Simulation summary

hexagonal lanthanum oxide, Ge_La center, charge -2, spin 1/2, about C1 symmetry, nucleus: La with 7 O at 2.34 to 2.81 Å, 3.89 Å from the atom with the most spin | PBEsol on HSE06 geometries (remark: this charge is never the stable one; the isotropic part lacks core polarization) | A_iso(¹³⁹La) 18.1 MHz | anisotropic ¹³⁹La hyperfine coupling constant b (A∥ = a + 2b) 2.01 MHz